Calculated properties

[PBEsol ΔSCF on r2SCAN+rVV10 geometries] hydroxylated α-cristobalite SiO₂(101) (single silanols, 4.9 OH/nm²), C atom (in CHFeO2; bonded to H and 2 O) of the adsorbed product of the step O-Fe(C5H5)* + HCOOH → O-Fe(O2CH)* + CpH (earlier: FeCp2 binds at O-H and loses Cp as CpH), 0.61 nm⁻² coverage (remark: its lab check passed, but had no case like this; the product may have lower forms; less sure, as electrons probably drifted into a level that the hole pulls down): C 1s binding energy (referenced to the vacuum level of the adsorbate-free surface, calibrated to one measured line) = 293.87 eV
[r2SCAN ΔSCF on r2SCAN+rVV10 geometries] bare amorphous Al2O3, C atom (bonded to 2 C and N) of intact adsorbed aniline, coverage 0.90 per nm² (remark: one small patch, and a learned potential made the glass): C 1s binding energy (referenced to the vacuum level of the adsorbate-free surface, calibrated to one measured line) = 292.15 eV